Simulation summary

Crystal, System, Method, Remark, Result
a-Al2O3–Ni3Ca interface, -, DFT-r2SCAN, a learned potential made the glass; this method failed a lab check: effective work function on HfO₂, eWF 3.485 eV
H_i at the Pt(001)/GaAs(001) interface, 1.56 x 10^14 cm^-2, DFT-r2SCAN, an idealized interface; this method failed its lab check on Si and Ge, ΔE_seg (GaAs bulk → interface) -1.90 eV; segregation energy from bulk Pt -0.61 eV; dopant energy in bulk Pt relative to bulk GaAs -1.29 eV; change in electron barrier height upon doping -0.01 eV
film of Pmn2_1 WTe2(001) on I-42d CuGaTe2(103), -, r2SCAN+rVV10, this method failed a lab check: work of separation, interfacial work of separation 0.25 J/m2
Pa-3 RuTe2(110) on Pm-3m Ca3PN(110), -, r2SCAN+rVV10 with HSE06 band edges, -, valence band offset of RuTe2 with respect to Ca3PN -0.91 eV; conduction band offset of RuTe2 with respect to Ca3PN -1.83 eV
F-43m ZnS(110) on F-43m BAs(110), -, r2SCAN+rVV10 with HSE06 band edges, -, valence band offset of ZnS with respect to BAs -1.63 eV; conduction band offset of ZnS with respect to BAs 0.02 eV
Ag(111) on NiGe(111) (MnP structure), -, r2SCAN+rVV10, -, interfacial work of separation 1.98 J/m2; adhesion energy Wad (capped at twice the metal's surface energy) 1.98 J/m2; Young contact angle θY 53 degrees; interfacial distance 2.10 angstrom
R-3 ZnGeO3(0001) on P42/mbc SeO2(100), -, r2SCAN+rVV10, -, interfacial work of separation 0.34 J/m2; smallest cross-interface atomic separation 2.06 angstrom; interfacial dipole energy 0.87 eV
Ti3Ir on AlAs(110), -, DFT-r2SCAN, -, interfacial energy 0.37 J/m2
film of P-6m2 NbN(10-11) on R-3m MgAl2Se4(0001), -, r2SCAN+rVV10, -, smallest cross-interface atomic separation 2.74 angstrom; interfacial dipole energy 0.08 eV
Fd-3m TiW(100) [bcc (100)] on Pnma Sr2Ge(100), -, r2SCAN+rVV10, -, smallest cross-interface atomic separation 2.61 angstrom; interfacial dipole energy 2.08 eV
YSn3 on AlN(0001), -, DFT-r2SCAN, -, interfacial energy 0.58 J/m2
film of P6/mmm MgB2(10-11) on C2/m SrBi2O4(100), -, r2SCAN+rVV10, this method failed a lab check: work of separation, interfacial work of separation 1.34 J/m2